c-boron nitride, complex formed by a Si dopant on a B site and H in an interstitial position, charge state 0 by r2SCAN meta-GGA (remark: such values missed their lab check) → initial-state N 1s binding-energy shift from the perfect crystal (mean over 3 atoms 1.7 Å from the defect's centre) -0.21 eV, initial-state N 1s binding-energy shift from the perfect crystal (mean over 3 atoms 2.3 Å from the defect's centre) -0.08 eV, initial-state N 1s binding-energy shift from the perfect crystal (one atom 2.5 Å from the defect's centre) 0.11 eV
surface-hydroxylated m-ZrO2(-111) (4.5 OH_br/nm²), N atom (in C12H33HfN4; bonded to 2 C and Hf, and to Zr of the surface) of reacted Hf(NEtMe)4 (turned into C12H33HfN4 (with H from the slab, on O and Zr)), θ = 0.75 nm⁻² by r2SCAN ΔSCF on r2SCAN+rVV10 geometries (remark: its lab check passed, but had no case like this; other products may be lower) → core-level N 1s binding energy (from the vacuum level of the adsorbate-free surface, calibrated to one measured line) 402.52 eV
NH2/H-terminated GaN(10-10) (one NH2 on each top-layer Ga, one H on each top-layer N), surface N atom (bonded to 4 Ga; 2.7 Å below the surface's top heavy atom; one of 6 alike) by PBEsol ΔSCF on r2SCAN+rVV10 geometries (remark: its lab check passed, but had no case like this) → core-level N 1s binding energy (from the vacuum level, calibrated to one measured line) 401.30 eV, core-level N 1s binding-energy shift (relative to the substrate's own line) 0.06 eV
corundum (aluminum(III) oxide), complex formed by an Al vacancy and H in an interstitial position, charge -1, spin 1/2, about C1 symmetry, nucleus: Al with 6 O at 1.85 to 1.97 Å, 3.99 Å from the atom with the most spin by HSE06 hybrid DFT → quadrupole coupling eQVzz/h of ²⁷Al 2.72 MHz, field-gradient asymmetry η 0.63, net spin on the atom (in its Voronoi cell) 0.006 electrons, net s spin on the atom (in its PAW sphere) 0.001 electrons, net p spin on the atom (in its PAW sphere) 0.003 electrons, net d spin on the atom (in its PAW sphere) 0.002 electrons
gaseous AlH2(OMe)⁺, doublet, cation of: dihydrido(methoxo)aluminium by ωB97X-D3(BJ) → Al-H distance (center to ligand) 1.556 Å, Al-O distance 1.820 Å, H-Al-H angle 147 degrees, H-Al-O angle 106 degrees
Mo adatom on bare TaC(100) by rev-vdW-DF2 (remark: the same calculation in r2SCAN+rVV10 missed its lab check on metal adatoms) → adsorption energy from the free atom (negative if bound) -3.747 eV
a-InGaZnO4 obtained at a quenching rate of 270 K ps⁻¹, O atom (neighbours Ga at 1.89 Å (which has 4 O), In at 2.22 Å (5 O), In at 2.22 Å (6 O), In at 2.27 Å (5 O); 2.71 Å from the defect) at an O vacancy (charge +1; the missing O was bonded to 2 In and 2 Zn; nearest metals Zn at 1.8 Å, In at 2.0 Å, Zn at 2.1 Å, In at 2.4 Å and Ga at 3.4 Å) by LAK on r2SCAN geometries (remark: a learned potential made the glass; it may ionize in a larger cell; this form is never the stable one in HSE06) → net s spin on the atom (in its PAW sphere) 0.006 electrons, net p spin on the atom (in its PAW sphere) 0.037 electrons
aqueous cleavage of the Sn-O bond of Sn(CH3)(OH)2-OSn(OH)2CH3 (a cluster model of a tin-oxo resist) by two HF, route starting with metal binding of the new group, in 1 M pre-associated etchant with 3 extra explicit solvent waters by r2SCAN-D4/SMD//B3LYP-D4 (remark: this method missed its lab check; includes the metal's uptake of water; the metal may hold too few waters; forms with a further bridge, which can be much lower, were left out) → Gibbs energy of the fourth intermediate relative to the separated reactants (with the bond whole and a new group other than water on the metal, 25 °C) -71.7 kJ/mol, Gibbs energy of the fifth transition state relative to the separated reactants (Sn-O breaks, 25 °C) -42.7 kJ/mol, Gibbs energy of the product complex relative to the separated reactants (25 °C) -55.7 kJ/mol
isolated Bi atom on substrate-free 1H-NbS2 single layer with a through-thickness S divacancy, one S atom missing from each face at the same lateral site by RPBE on rev-vdW-DF2 geometries (remark: the same calculation in r2SCAN+rVV10 missed its lab check) → binding energy (at its deepest site, against the free atom, positive if bound) 2.41 eV, energy relative to the free atom (at the transition state for passing through) -0.05 eV, energy relative to an adatom on the pristine sheet (at its deepest site) -0.51 eV, energy relative to an adatom on the pristine sheet (at the transition state for passing through) 1.86 eV
Si(110) covered by a monolayer of hydrogen (one atom bound to each uppermost Si), methylsilane adsorbed, surface cell area 1.25 nm², p = 10 Pa by transition-state theory on ωB97M-V//r2SCAN+rVV10 (remark: not checked against measurements) → log10 of the equilibrium fractional coverage by the intact molecule, ignoring reactions (250 °C) -8.5
bare (100) face of TiN, MoCl5 adsorbed on a full inhibitor layer of benzotriazole (bound by benzotriazole → C6H4N3* + ½ H2; 5.0 per nm²), less one molecule per cell,, 1.78 nm² of surface per supercell by r2SCAN+rVV10 (remark: it binds more strongly between the inhibitors; its electronic state is in doubt; the adsorbed precursor is ionized, so this holds only at about one per cell) → shortest distance from the molecule's Cl to an inhibitor's H 2.75 Å, height of the precursor's Mo above the undisturbed layer's top heavy atom 3.1 Å, net Bader charge of the adsorbed molecule -0.60 e
HfZrO4 [Pc], Mg on Hf's site next to interstitial H, an ordered alloy, in its lowest form at each charge by HSE06 hybrid DFT (remark: not checked against measurements) → lowest principal value of the elastic dipole (positive if it expands the crystal) (charge -1, Fermi level at the valence band top) 0.2 eV, middle principal value of the elastic dipole (positive if it expands the crystal) (charge -1, Fermi level at the valence band top) 2.7 eV, highest principal value of the elastic dipole (positive if it expands the crystal) (charge -1, Fermi level at the valence band top) 5.4 eV
Ge_Cu in the outermost atomic layer of Cu(100) by BEEF-vdW on rescaled rev-vdW-DF2 geometries (remark: the same calculation in rev-vdW-DF2 missed its lab check on pure metals) → substitution energy (Ge taken from solid Ge, Cu returned to solid Cu) -0.44 eV, segregation energy (from the like site 5.4 Å deep, negative if this site is favored) -0.45 eV
Al on the Ni site at the Σ3 (111)[1-10] symmetric tilt grain boundary of CsCl-type NiAl, 1.76 at/nm² of solute by r2SCAN + Landauer transport (remark: this method missed its lab check on pure metals' clean boundaries; may not be converged) → specific resistance added to the clean boundary's 0.068 fΩ m², specific resistance 0.768 fΩ m², mean electron reflection probability 45.3 %, Landauer conductance per area 0.5907 ×10¹⁵ S/m²
elemental ruthenium [#194], Ru vacancy near the core of the prismatic-plane edge dislocation with b = 1/3⟨11-20⟩, b = 1/3⟨11-20⟩, line direction [0001], slip plane (1-100), one defect per 8.5 Å of dislocation line by RPBE on PBEsol geometries (remark: the same calculation in r2SCAN missed its lab check in other metals) → binding energy to the dislocation (positive if they attract) 1.85 eV
amorphous In-Zn oxide (In:Zn = 1:3), O atom (bonded to 1 In and 4 Zn at 2.04 to 2.45 Å), defect-free, quenched sample 2 by LAK on r2SCAN geometries (remark: such values missed their lab check; a learned potential made the glass) → quadrupole coupling C_Q of ¹⁷O -2.84 MHz
gas-phase dissociation Mo(NMe2)3⁻ → Mo(NMe2)2⁻ + NMe2 by ωB97M-V//ωB97X-D3(BJ) (remark: not checked against measurements) → dissociation energy at 0 K 2.79 eV
interstitial H near the interface of amorphous Al2O3 on amorphous InGaZnO4, 5.2 Å into the amorphous Al2O3 from interface 2, bonded to 1 O at charge +1, bonded to 3 Al at charge -1 by TASK (remark: one site in one model; a metastable level in HSE06; its depth differs with its charge; the same calculation in HSE06 missed its lab check) → transition level above valence band of amorphous InGaZnO4 (0/-1) 1.24 eV
monoclinic HfO2 [P21/c], Ni on Hf's site, charge +1, spin 1/2, about C1 symmetry, nucleus: O with 1 Ni at 1.87 Å and 3 Hf at 2.18 to 2.31 Å, 3.82 Å from the atom with the most spin by HSE06 hybrid DFT (remark: a lower, rearranged state exists; the ground state is unsure) → net p spin on the atom (in its PAW sphere) -0.010 electrons
amorphous InGaO_x (In/Ga = 1/5), Ga atom (neighbours O at 1.86, 1.89 and 1.94 Å; nearest metal In at 2.99 Å; 2.01 Å from the defect) with the most spin in its sphere at an O vacancy holding one H (charge 0; as H on metal; the missing O was bonded to 1 In and 2 Ga; nearest metals Ga at 1.8 Å, Ga at 2.0 Å, In at 2.1 Å, Ga at 3.6 Å and Ga at 3.6 Å) by r2SCAN meta-GGA (remark: not checked against measurements; a learned potential made the glass; it may ionize in a larger cell; this method's Ga and In couplings were 30 to 70% too small in two measured radicals; the isotropic part lacks core polarization; this form is never the stable one in HSE06) → isotropic ⁶⁹Ga hyperfine coupling 3756 MHz, principal ⁶⁹Ga hyperfine value (smallest in size) 3685 MHz, principal ⁶⁹Ga hyperfine value (middle in size) 3687 MHz, principal ⁶⁹Ga hyperfine value (largest in size) 3895 MHz
amorphous In-Ga-Zn-O (In:Ga:Zn = 1:2:1), O atom (bonded to 3 Ga; 2.44 Å from the defect) at interstitial H (charge -1; as H on metal; nearest metals Zn at 1.5 Å, Ga at 2.1 Å, In at 3.3 Å, Zn at 3.4 Å and Ga at 3.5 Å) by r2SCAN meta-GGA (remark: not checked against measurements; a learned potential made the glass; usually not the lowest form at this charge; includes a lasting rearrangement of the glass; without the cell's charged background, about 0.2 eV higher per unit of positive charge; with the core hole its sign may differ) → initial-state O 1s binding-energy shift (relative to its element's mean in the defect-free film) 0.56 eV, initial-state O 1s binding-energy shift (relative to the same atom without the defect) 0.41 eV
Pr-doped tetragonal (P42/nmc) ZrO2 with Pr on 6.25% of cation sites and compensating vacancies on 1.56% of O sites, cell and ions relaxed to zero stress, single Zr30Pr2O63 SQS cell by DFT (PBEsol) (remark: not checked against measurements) → shortest edge of the pseudocubic cell 5.101 Å, middle edge of the pseudocubic cell 5.104 Å, longest edge of the pseudocubic cell 5.192 Å
a-Si:H with 10 at.% H (H12Si108 model), reaction Si-Si + NH3 → Si-NH2 + H-Si of one molecule with one Si-Si bond, at the bond giving the lowest saddle point located by r2SCAN+rVV10 (remark: barely checked against measurements; a learned potential made the glass; probably about 0.2 eV too low, to judge by coupled cluster on molecules; includes the molecule's move from another atom, where it may react more easily) → activation barrier (from the molecule's lowest state beside the bond) 1.89 eV
Hf5Sn4 [P63/mcm], r2SCAN structure by LAK → mean Fermi velocity 4.70 ×10⁵ m/s